Calculated properties

## 4H-carborundum [P63mc], vacancy-As pair (V_Si–As_Si), in its lowest form at each charge
HSE results
remark: not checked against measurements
relaxation volume (charge state -3, electron reservoir at the VBM): 7.2 Å^3
relaxation volume in charge state -3 with the Fermi level at the conduction band minimum: 6.1 Å^3
gradient of formation energy against tensile biaxial strain, (001) plane, charge -3, p-type limit (EF at VBM): -117 meV/%
strain derivative of the defect formation energy for uniaxial stress along [100] (tensile strain positive), charge state -3, EF at the VBM, minimum over defect orientations: -50 meV/%
formation energy change per unit tensile strain under [100] uniaxial stress, highest value over orientations, q = -3, EF at the valence band maximum: -44 meV/%

## trinickel aluminide [Pm-3m], I interstitial defect, most stable site, I takes a site of Al and pushes that atom out, I next to 12 Ni, one Al atom moved from its own site to a site of Ni, host Ni displaced off the lattice sites
r²SCAN results
remark: run without spin, though r2SCAN would give the crystal moments; rough, from a coarse k-mesh
relaxation volume ΔV_rel: 31.6 Å^3

## platinum [Fm-3m], Pd–vacancy pair (V_Pt–Pd_Pt), in the lowest form on its migration path
RPBE results
remark: a rival form or path lies close; the same calculation in PBEsol missed its lab check
relaxation volume ΔV_rel: -7.3 Å^3

## β-Ga2O3 [C2/m], Mg on Ga's site next to Si on Ga's site, in its lowest form at each charge
HSEsol results
remark: not checked against measurements
relaxation volume (charge state +1, electron reservoir at the VBM): -0.6 Å^3
relaxation volume in charge state +1 with the Fermi level at the conduction band minimum: 6.5 Å^3

## polar orthorhombic hafnium(IV) oxide [Pca21], Sc-C pair (Sc_Hf–C_O), in its lowest form at each charge
r²SCAN results
remark: not checked against measurements
relaxation volume (charge state +2, electron reservoir at the VBM): 4.7 Å^3
relaxation volume in charge state +2 with the Fermi level at the conduction band minimum: 8.3 Å^3

## α-aluminum(III) oxide [R-3c], vacancy-La pair (V_O–La_Al), in its lowest form at each charge
r²SCAN results
remark: not checked against measurements
relaxation volume (charge state +2, electron reservoir at the VBM): 15.8 Å^3
relaxation volume in charge state +2 with the Fermi level at the conduction band minimum: 31.7 Å^3
gradient of formation energy against tensile biaxial strain, (001) plane, charge +2, p-type limit (EF at VBM): -121 meV/%
strain derivative of the defect formation energy for uniaxial stress along [100] (tensile strain positive), charge state +2, EF at the VBM, minimum over defect orientations: -65 meV/%
formation energy change per unit tensile strain under [100] uniaxial stress, highest value over orientations, q = +2, EF at the valence band maximum: -12 meV/%

## cubic scandium sesquioxide [Ia-3], Ti interstitial defect, in the lowest form on its migration path
r²SCAN results
remark: not checked against measurements
relaxation volume (charge state +2, electron reservoir at the VBM): 11.1 Å^3
relaxation volume in charge state +2 with the Fermi level at the conduction band minimum: 13.7 Å^3

## wurtzite gallium mononitride, Ir substituting for Ga, in its lowest form at each charge
r²SCAN results
remark: not checked against measurements
relaxation volume (charge state +2, electron reservoir at the VBM): 5.6 Å^3
relaxation volume in charge state +2 with the Fermi level at the conduction band minimum: 17.0 Å^3
gradient of formation energy against tensile biaxial strain, (001) plane, charge +2, p-type limit (EF at VBM): -178 meV/%
first derivative of the defect formation energy with respect to tensile strain, [100] uniaxial stress, q = +2, Fermi level pinned at the top of the valence band: -60 meV/%